First-principles data

formula; space group; case; functional; remark; result
HfN; Fm-3m, #225; zinc impurity atoms dissolved, rich limits set by the pure elements or spontaneous vacancies, ignoring other compounds; PBEsol on r2SCAN geometries; not checked against measurements; "equilibrium activation energy for diffusion by the interstitial mechanism, relative to its most stable site (Hf-rich limit) 7.73 eV; equilibrium activation energy for diffusion by the interstitial mechanism, relative to its most stable site (N-rich limit) 9.63 eV"
MoN; Pnma; dissolved Ag, rich limits set by the pure elements or spontaneous vacancies, ignoring other compounds; RPBE on r2SCAN geometries; "not checked against measurements; the perfect host can distort, which makes this less sure; this route is in doubt"; "equilibrium activation energy for diffusion by the interstitial mechanism, relative to its most stable site (Mo-rich limit) 8.29 eV; equilibrium activation energy for diffusion by the interstitial mechanism, relative to its most stable site (N-rich limit) 8.73 eV"
TiSi₂; Fddd, #70; tin impurity atoms dissolved, rich limits set by the pure elements or spontaneous vacancies, ignoring other compounds; PBEsol on r2SCAN geometries; not checked against measurements; "equilibrium activation energy for diffusion by the interstitial mechanism, relative to its most stable site (Ti-rich limit) 4.98 eV; equilibrium activation energy for diffusion by the interstitial mechanism, relative to its most stable site (Si-rich limit) 3.98 eV"
CoSi₂; Fm-3m, #225; copper impurity atoms dissolved, rich limits set by the pure elements or spontaneous vacancies, ignoring other compounds; optB86b-vdW on r2SCAN geometries; "not checked against measurements; a lower, disordered structure isn't counted; this route is in doubt"; "equilibrium activation energy for diffusion by the interstitial mechanism, relative to its most stable site (Co-rich limit) 2.75 eV; equilibrium activation energy for diffusion by the interstitial mechanism, relative to its most stable site (Si-rich limit) 3.52 eV"
NiSi; Pnma; dissolved Mo, rich limits set by the pure elements or spontaneous vacancies, ignoring other compounds; RPBE on r2SCAN geometries; not checked against measurements; "equilibrium activation energy for diffusion by the interstitial mechanism, relative to its most stable site (Ni-rich limit) 3.43 eV; equilibrium activation energy for diffusion by the interstitial mechanism, relative to its most stable site (Si-rich limit) 4.36 eV"
WSi2; I4/mmm; dissolved Pt, rich limits set by the pure elements or spontaneous vacancies, ignoring other compounds; DFT (r2SCAN); "not checked against measurements; may not be converged with the cell's size; this route is in doubt"; "equilibrium activation energy for diffusion by the interstitial mechanism, relative to its most stable site (W-rich limit) 6.40 eV; equilibrium activation energy for diffusion by the interstitial mechanism, relative to its most stable site (Si-rich limit) 6.78 eV"
ZrB₂; P6/mmm, #191; tungsten impurity atoms dissolved, rich limits set by the pure elements or spontaneous vacancies, ignoring other compounds; PBEsol on r2SCAN geometries; "not checked against measurements; may not be converged with the cell's size; this route is in doubt"; "equilibrium activation energy for diffusion by the interstitial mechanism, relative to its most stable site (Zr-rich limit) 12.28 eV; equilibrium activation energy for diffusion by the interstitial mechanism, relative to its most stable site (B-rich limit) 15.52 eV"
TiN; Fm-3m, #225; molybdenum impurity atoms dissolved, rich limits set by the pure elements or spontaneous vacancies, ignoring other compounds; PBEsol on r2SCAN geometries; not checked against measurements; "equilibrium activation energy for diffusion by the interstitial mechanism, relative to its most stable site (Ti-rich limit) 9.91 eV; equilibrium activation energy for diffusion by the interstitial mechanism, relative to its most stable site (N-rich limit) 12.45 eV"
MoC; P-6m2; dissolved Al, rich limits set by the pure elements or spontaneous vacancies, ignoring other compounds; RPBE on r2SCAN geometries; not checked against measurements; "equilibrium activation energy for diffusion by the interstitial mechanism, relative to its most stable site (Mo-rich limit) 4.59 eV; equilibrium activation energy for diffusion by the interstitial mechanism, relative to its most stable site (C-rich limit) 4.96 eV"
Ta2N; P-31m; dissolved W, rich limits set by the pure elements or spontaneous vacancies, ignoring other compounds; DFT (r2SCAN); "not checked against measurements; a lower, disordered structure isn't counted; this route is in doubt"; "equilibrium activation energy for diffusion by the interstitial mechanism, relative to its most stable site (Ta-rich limit) 8.65 eV; equilibrium activation energy for diffusion by the interstitial mechanism, relative to its most stable site (N-rich limit) 10.20 eV"
Mo₂N; I4₁/amd, #141; silver impurity atoms dissolved, rich limits set by the pure elements or spontaneous vacancies, ignoring other compounds; optB86b-vdW on r2SCAN geometries; "not checked against measurements; the host's order may not be its lowest; the perfect host can distort, which makes this less sure; a lower, rearranged form of the interstitial may be missing; this route is in doubt"; "equilibrium activation energy for diffusion by the interstitial mechanism, relative to its most stable site (Mo-rich limit) 6.50 eV; equilibrium activation energy for diffusion by the interstitial mechanism, relative to its most stable site (N-rich limit) 6.76 eV"
TaSi₂; P6₂22, #180; sodium impurity atoms dissolved, rich limits set by the pure elements or spontaneous vacancies, ignoring other compounds; RPBE on r2SCAN geometries; not checked against measurements; "equilibrium activation energy for diffusion by the interstitial mechanism, relative to its most stable site (Ta-rich limit) 4.93 eV; equilibrium activation energy for diffusion by the interstitial mechanism, relative to its most stable site (Si-rich limit) 4.94 eV"
MoSi2; I4/mmm; dissolved Ta, rich limits set by the pure elements or spontaneous vacancies, ignoring other compounds; DFT (r2SCAN); "not checked against measurements; may not be converged with the cell's size; this route is in doubt"; "equilibrium activation energy for diffusion by the interstitial mechanism, relative to its most stable site (Mo-rich limit) 8.64 eV; equilibrium activation energy for diffusion by the interstitial mechanism, relative to its most stable site (Si-rich limit) 10.05 eV"
Ta₂C; P-3m1, #164; molybdenum impurity atoms dissolved, rich limits set by the pure elements or spontaneous vacancies, ignoring other compounds; DFT (r2SCAN); not checked against measurements; "equilibrium activation energy for diffusion by the interstitial mechanism, relative to its most stable site (Ta-rich limit) 9.45 eV; equilibrium activation energy for diffusion by the interstitial mechanism, relative to its most stable site (C-rich limit) 10.55 eV"
Nb₄N₃; I4/mmm, #139; aluminum impurity atoms dissolved, rich limits set by the pure elements or spontaneous vacancies, ignoring other compounds; DFT (r2SCAN); not checked against measurements; "equilibrium activation energy for diffusion by the interstitial mechanism, relative to its most stable site (Nb-rich limit) 7.37 eV; equilibrium activation energy for diffusion by the interstitial mechanism, relative to its most stable site (N-rich limit) 9.00 eV"
Ti₂N; P4₂/mnm, #136; silver impurity atoms dissolved, rich limits set by the pure elements or spontaneous vacancies, ignoring other compounds; optB86b-vdW on r2SCAN geometries; not checked against measurements; "equilibrium activation energy for diffusion by the interstitial mechanism, relative to its most stable site (Ti-rich limit) 1.48 eV; equilibrium activation energy for diffusion by the interstitial mechanism, relative to its most stable site (N-rich limit) 3.65 eV"
ZrN; Fm-3m, #225; copper impurity atoms dissolved, rich limits set by the pure elements or spontaneous vacancies, ignoring other compounds; optB86b-vdW on r2SCAN geometries; not checked against measurements; "equilibrium activation energy for diffusion by the interstitial mechanism, relative to its most stable site (Zr-rich limit) 5.73 eV; equilibrium activation energy for diffusion by the interstitial mechanism, relative to its most stable site (N-rich limit) 6.95 eV"
Ti₅Si₃; P6₃/mcm, #193; silver impurity atoms dissolved, rich limits set by the pure elements or spontaneous vacancies, ignoring other compounds; PBEsol on r2SCAN geometries; not checked against measurements; "equilibrium activation energy for diffusion by the interstitial mechanism, relative to its most stable site (Ti-rich limit) 1.84 eV; equilibrium activation energy for diffusion by the interstitial mechanism, relative to its most stable site (Si-rich limit) 2.10 eV"
TiB₂; P6/mmm, #191; silver impurity atoms dissolved, rich limits set by the pure elements or spontaneous vacancies, ignoring other compounds; RPBE on r2SCAN geometries; "not checked against measurements; may not be converged with the cell's size; this route is in doubt"; "equilibrium activation energy for diffusion by the interstitial mechanism, relative to its most stable site (Ti-rich limit) 7.82 eV; equilibrium activation energy for diffusion by the interstitial mechanism, relative to its most stable site (B-rich limit) 10.04 eV"
NbN; P-6m2, #187; cobalt impurity atoms dissolved, rich limits set by the pure elements or spontaneous vacancies, ignoring other compounds; DFT (r2SCAN); not checked against measurements; "equilibrium activation energy for diffusion by the interstitial mechanism, relative to its most stable site (Nb-rich limit) 6.16 eV; equilibrium activation energy for diffusion by the interstitial mechanism, relative to its most stable site (N-rich limit) 8.82 eV"
WN; Pm-3m; dissolved Li, rich limits set by the pure elements or spontaneous vacancies, ignoring other compounds; RPBE on r2SCAN geometries; not checked against measurements; "equilibrium activation energy for diffusion by the interstitial mechanism, relative to its most stable site (W-rich limit) 6.83 eV; equilibrium activation energy for diffusion by the interstitial mechanism, relative to its most stable site (N-rich limit) 6.83 eV"
NbC; Fm-3m, #225; molybdenum impurity atoms dissolved, rich limits set by the pure elements or spontaneous vacancies, ignoring other compounds; DFT (r2SCAN); "not checked against measurements; this route is in doubt"; "equilibrium activation energy for diffusion by the interstitial mechanism, relative to its most stable site (Nb-rich limit) 9.39 eV; equilibrium activation energy for diffusion by the interstitial mechanism, relative to its most stable site (C-rich limit) 9.45 eV"
Ta; P4₂/mnm, #136; silicon impurity atoms dissolved; RPBE on r2SCAN geometries; the same calculation in r2SCAN missed its lab check; equilibrium E_a for interstitial diffusion, from the ground-state site 3.40 eV
IrO₂; P4₂/mnm, #136; copper impurity atoms dissolved, rich limits set by the pure elements or spontaneous vacancies, ignoring other compounds; optB86b-vdW on r2SCAN geometries; "not checked against measurements; a structure wasn't relaxed in its final electronic state; this route is in doubt"; "equilibrium activation energy for diffusion by the interstitial mechanism, relative to its most stable site (Ir-rich limit) 2.19 eV; equilibrium activation energy for diffusion by the interstitial mechanism, relative to its most stable site (O-rich limit) 5.03 eV"
TaC; Fm-3m, #225; platinum impurity atoms dissolved, rich limits set by the pure elements or spontaneous vacancies, ignoring other compounds; RPBE on r2SCAN geometries; not checked against measurements; "equilibrium activation energy for diffusion by the interstitial mechanism, relative to its most stable site (Ta-rich limit) 7.55 eV; equilibrium activation energy for diffusion by the interstitial mechanism, relative to its most stable site (C-rich limit) 7.25 eV"
W₂C; P-31m, #162; silver impurity atoms dissolved, rich limits set by the pure elements or spontaneous vacancies, ignoring other compounds; optB86b-vdW on r2SCAN geometries; not checked against measurements; "equilibrium activation energy for diffusion by the interstitial mechanism, relative to its most stable site (W-rich limit) 4.90 eV; equilibrium activation energy for diffusion by the interstitial mechanism, relative to its most stable site (C-rich limit) 4.97 eV"
Ta4N3; I4/mmm; dissolved W, an ordered alloy, rich limits set by the pure elements or spontaneous vacancies, ignoring other compounds; PBEsol on r2SCAN geometries; not checked against measurements; "equilibrium activation energy for diffusion by the interstitial mechanism, relative to its most stable site (Ta-rich limit) 10.45 eV; equilibrium activation energy for diffusion by the interstitial mechanism, relative to its most stable site (N-rich limit) 11.46 eV"
W; Pm-3n, #223; cobalt impurity atoms dissolved; optB86b-vdW on r2SCAN geometries; the same calculation in r2SCAN missed its lab check; equilibrium E_a for interstitial diffusion, from the ground-state site 4.51 eV
ZrC; Fm-3m, #225; copper impurity atoms dissolved, rich limits set by the pure elements or spontaneous vacancies, ignoring other compounds; DFT (r2SCAN); not checked against measurements; "equilibrium activation energy for diffusion by the interstitial mechanism, relative to its most stable site (Zr-rich limit) 4.17 eV; equilibrium activation energy for diffusion by the interstitial mechanism, relative to its most stable site (C-rich limit) 3.03 eV"